Computed values

mBEEF gives neutral antisite Ti on the Ru sublattice (TiRu) in Ru1 Ti2 (Cmcm) (supercell of 36 atoms) a near-Fermi-level density of states (DOS, window half-width ≈ 0.4 eV) of 0.816 states/eV per atom.
r2SCAN-L predicts that neutral antisite Hf on the Rh sublattice (HfRh) in Hf3 In3 Rh2 (P31m) (supercell of 48 atoms) has a near-Fermi-level density of states (DOS, window half-width ≈ 0.4 eV) of 0.528 states/eV per atom.
v2-sregTM predicts that a neutral Al vacancy (12-fold site) in Ti6Ni7Al16 (Fm-3m) (29-atom cell) has a near-Fermi-level density of states (DOS, window half-width ≈ 0.4 eV) of 0.466 states/eV per atom.
MGGAC gives Al4 Fe1 La2 Ni2 Ru1 (P-4m2) a near-Fermi-level density of states (DOS, window half-width ≈ 0.4 eV) of 0.705 states/eV per atom, a spin polarization around the Fermi energy of -12.75 % and a maximum spin magnetic moment on a single atom of 2.604 μ_B.
r2SCAN+rVV10 predicts that Cl substituting for C in Ni3C (R-3c) (1 in 8) (remark: doubtful: the average over energy may be far from the value at the Fermi level itself, and can even change the other way) has a near-Fermi-level density of states (DOS, window half-width ≈ 0.4 eV) of 0.586 states/eV per atom.
GGA-PBEsol gives Hf incorporated on the Zr sublattice (HfZr) (3-fold site) in Zr3AlC2 MAX phase (P6_3/mmc) (1/24 substitution) a near-Fermi-level density of states (DOS, window half-width ≈ 0.4 eV) of 0.305 states/eV per atom.
r2SCAN+rVV10 gives CsCl-type VRu (remark: doubtful: a missing or small moment may come from starting with too little spin, or none) a near-Fermi-level density of states (DOS, window half-width ≈ 0.4 eV) of 1.528 states/eV per atom.
r²SCAN gives As incorporated on the Si sublattice (AsSi) (next to 2 Ir, 2 Ni, 2 Pt and 2 Si) in Ir1 Ni2 Pt1 Si4 (Pm) (x_As = 6.25%) a near-Fermi-level density of states (DOS, window half-width ≈ 0.4 eV) of 0.271 states/eV per atom.
GGA-PBEsol gives In incorporated on the Sn sublattice (InSn) (site 1 of 2) in Ag1 Cu4 Ni8 Sn3 (Pmmm) (1/6 substitution) a near-Fermi-level density of states (DOS, window half-width ≈ 0.4 eV) of 0.484 states/eV per atom.
HSE gives Ru substituting for Pt in 1T-PtSe2 (P-3m1) (1 in 9) a near-Fermi-level density of states (DOS, window half-width ≈ 0.4 eV) of 0.202 states/eV per atom.
r²SCAN gives Mo incorporated on the Ta sublattice (MoTa) in Ir1 Si1 Ta1 (Pnma) (1/8 substitution) a near-Fermi-level density of states (DOS, window half-width ≈ 0.4 eV) of 0.327 states/eV per atom.
r²SCAN gives B incorporated on the C sublattice (B_C) (next to 3 V and 3 Zr) in C2 In2 V1 Zr3 (P3m1) (1/8 substitution) (remark: doubtful: the cells may be in different spin or electronic states, so their differences needn't come from the stated change) a near-Fermi-level density of states (DOS, window half-width ≈ 0.4 eV) of 0.367 states/eV per atom and a net spin magnetisation per cell of 1.633 μ_B.
r2SCAN+SOC predicts that MgScAu2Si2 (Amm2) has a near-Fermi-level density of states (DOS, window half-width ≈ 0.4 eV) of 0.295 states/eV per atom.
HLE17 predicts that neutral antisite Ir on the Ca sublattice (IrCa) in Ca6 Ir1 Pd1 Sr2 (Fm-3m) (supercell of 40 atoms) has a near-Fermi-level density of states (DOS, window half-width ≈ 0.4 eV) of 0.776 states/eV per atom.
GGA-PBEsol gives Se incorporated on the N sublattice (SeN) in Mn3 N2 (I4/mmm) (1/16 substitution) a near-Fermi-level density of states (DOS, window half-width ≈ 0.4 eV) of 0.673 states/eV per atom, a spin polarization around the Fermi energy of -4.24 % and a net spin magnetisation per cell of 2.54 μ_B.
HSE gives neutral interstitial Pd (Pd_i) in Au1 Ba6 Pd2 Rh1 (R3) (supercell of 30 atoms) a near-Fermi-level density of states (DOS, window half-width ≈ 0.4 eV) of 0.478 states/eV per atom.
r²SCAN gives P incorporated on the C sublattice (PC) (next to 1 Mo and 3 Si) in C5 Mo1 Si3 W1 (R3m) (1/20 substitution) (remark: doubtful: the average over energy may be far from the value at the Fermi level itself, and can even change the other way) a near-Fermi-level density of states (DOS, window half-width ≈ 0.4 eV) of 0.350 states/eV per atom.
rev-vdW-DF2 predicts that La1 Ru1 Sn1 (C2/m) has a near-Fermi-level density of states (DOS, window half-width ≈ 0.4 eV) of 0.527 states/eV per atom.
r2SCAN+rVV10 gives the neutral Te vacancy (VTe) (site 2 of 3) in Pt1 S1 Te3 Ti1 (P3m1) (supercell of 24 atoms) a near-Fermi-level density of states (DOS, window half-width ≈ 0.4 eV) of 0.578 states/eV per atom, a spin polarization around the Fermi energy of 20.68 %, a net spin magnetisation per cell of 0.546 μ_B and a maximum spin magnetic moment on a single atom of 0.292 μ_B.
r²SCAN predicts that Re incorporated on the Pt sublattice (RePt) in moncheite (PtTe2) (1/9 substitution) has a near-Fermi-level density of states (DOS, window half-width ≈ 0.4 eV) of 0.383 states/eV per atom.
GGA-PBEsol predicts that SnSi7C2Ge6 (Imm2) has a near-Fermi-level density of states (DOS, window half-width ≈ 0.4 eV) of 0.231 states/eV per atom.
r2SCAN+D3(BJ)-ATM gives ordered Ta0.5Nb0.5W3 (Cmmm) a near-Fermi-level density of states (DOS, window half-width ≈ 0.4 eV) of 0.393 states/eV per atom.
MS1 predicts that a neutral S-on-W antisite (site 1 of 2) in NbW2MoS8 (Pmm2) (24-atom cell) has a near-Fermi-level density of states (DOS, window half-width ≈ 0.4 eV) of 0.362 states/eV per atom.
HSE predicts that P incorporated on the In sublattice (PIn) in Ag1 In1 Se2 (R-3m) (1/7 substitution) has a near-Fermi-level density of states (DOS, window half-width ≈ 0.4 eV) of 0.035 states/eV per atom.
r²SCAN predicts that W incorporated on the Ti sublattice (WTi) (site 1 of 2) in C5 Mo1 Ti4 (R-3m) (1/16 substitution) has a near-Fermi-level density of states (DOS, window half-width ≈ 0.4 eV) of 0.280 states/eV per atom.
GGA-PBEsol predicts that Ti6RhCu (Fmmm) has a near-Fermi-level density of states (DOS, window half-width ≈ 0.4 eV) of 1.023 states/eV per atom.
r2SCAN+D3(BJ) gives Ba2 O6 Y1 Zr1 (C2/m) a near-Fermi-level density of states (DOS, window half-width ≈ 0.4 eV) of 0.925 states/eV per atom.
DFT-LDA predicts that a neutral Ti-on-Mo antisite in TiMoCN (P-3m1) (32-atom cell) has a near-Fermi-level density of states (DOS, window half-width ≈ 0.4 eV) of 0.498 states/eV per atom.
AM05 gives Co3 Pt1 V2 (Cmmm) a near-Fermi-level density of states (DOS, window half-width ≈ 0.4 eV) of 1.104 states/eV per atom.
mTASK gives Fe substituting for Pt in PtAu2 (I4/mmm) (1 in 9) (remark: doubtful) a near-Fermi-level density of states (DOS, window half-width ≈ 0.4 eV) of 0.425 states/eV per atom and a net spin magnetisation per cell of 4.141 μ_B.
SOGGA predicts that Cu4 Pd1 Sb3 Sr2 (P-4m2) has a near-Fermi-level density of states (DOS, window half-width ≈ 0.4 eV) of 0.306 states/eV per atom.
r2SCAN+rVV10 gives Mn incorporated on the Al sublattice (MnAl) in Al1 Co2 Si2 (P-3m1) (1/6 substitution) a near-Fermi-level density of states (DOS, window half-width ≈ 0.4 eV) of 0.338 states/eV per atom, a spin polarization around the Fermi energy of -2.71 %, a net spin magnetisation per cell of 3.952 μ_B and a maximum spin magnetic moment on a single atom of 3.357 μ_B.